Simulation summary

With r2SCAN+rVV10, we obtain for YbBiCl6 (C2) an elastic constant (C44) of 4.4 GPa, an elastic constant (C55) of 5.1 GPa, an elastic constant (C66) of 5.1 GPa, an elastic constant (C15) of -0.1 GPa, an elastic constant (C25) of -0.3 GPa and an elastic constant (C35) of 0.0 GPa.